First-principles data

ordered Ba0.5Sr0.5HfO3 (space group Cmmm) (+1.5% uniaxial strain along [100]) was studied in MACE-MPA-0 (machine-learned potential), where its strain energy equals 1.107 meV atom⁻¹ and its uniaxial stress σ (positive in tension) equals 2.470 GPa. Within MACE-MPA-0+D3(BJ) (machine-learned potential), ordered GaTe0.5Se0.5 (space group R3m) (-1.5% biaxial strain in the (0001) plane) is found to have a strain energy of 3.226 meV atom⁻¹ and an average in-plane normal stress (+ tensile, − compressive) of -1.297 GPa. Within GFN1-xTB (tight binding), InGaAlP3 (space group P3m1) (-1% biaxial strain in the (0001) plane) is found to have a strain energy of 2.120 meV atom⁻¹ and an average in-plane normal stress (+ tensile, − compressive) of -1.460 GPa. Within r2SCAN+D3(BJ), YRh3C (space group Pm-3m) (+3% uniaxial strain along [111]) is found to have a strain energy of 8.784 meV atom⁻¹ and a uniaxial stress σ (positive in tension) of 6.661 GPa. Within GFN1-xTB (tight binding), ordered Zr0.25Ti0.75O2 (space group P-4m2) (-3% uniaxial strain along [001]) is found to have a strain energy of 1.979 meV atom⁻¹ and a uniaxial stress σ (positive in tension) of -1.986 GPa. Within PBE+SOC, cubic perovskite RbCdF3 (+2.25% shear strain between [001] and [110]) is found to have a strain energy of 0.566 meV atom⁻¹ and a shearing stress (τ) of 0.404 GPa. Within SevenNet-0 (machine-learned potential), KLaRuO4 (space group I4mm) (+4.5% biaxial strain in the (001) plane, other dimensions held) is found to have a strain energy of 29.61 meV atom⁻¹ and an average in-plane normal stress (+ tensile, − compressive) of 6.380 GPa. Within PBEsol, In3P2As (space group I-4m2) (+1.6% biaxial strain in the (100) plane, other dimensions held) is found to have a strain energy of 6.022 meV atom⁻¹ and an average in-plane normal stress (+ tensile, − compressive) of 2.185 GPa.